{"compound": "InGaZnO4 in the amorphous phase", "system": "Ga atom (bonded to 5 O; 3.27 Å from the defect) at an O vacancy holding two H (charge 0; as two H on metals; the missing O was bonded to 3 In and 1 Zn; nearest metals In at 2.1 Å, In at 2.3 Å, Zn at 2.3 Å, In at 2.4 Å and Zn at 2.9 Å)", "method": "HSE06 on r2SCAN geometries", "remark": "such values missed their lab check; a learned potential made the glass; includes a lasting rearrangement of the glass", "quadrupole coupling C_Q of ⁷¹Ga [MHz]": -21.9}